{"compound": "ZnAl2S4", "space_group": "I-42m", "method": "r2SCAN", "Zn 3d electron count per atom (filled states)": 10, "band center ε_3d − E_VBM of occupied Zn states [eV]": -5.97, "Al 3p electron count per atom (filled states)": 1.6, "S 3p electron count per atom (filled states)": 4.9, "band center ε_3p − E_VBM of occupied S states [eV]": -2.30}
{"compound": "BaScPd2Ga2", "space_group": "P-3m1", "method": "r2SCAN", "Ba 5p electron count per atom (filled states)": 6.0, "Ba 5p-band center vs. EF (occupied states) [eV]": -13.77, "Sc 3d electron count per atom (filled states)": 1.7, "Sc 3d-band center vs. EF (occupied states) [eV]": -2.17, "Pd 4d electron count per atom (filled states)": 9.3, "Pd 4d-band center vs. EF (occupied states) [eV]": -3.32}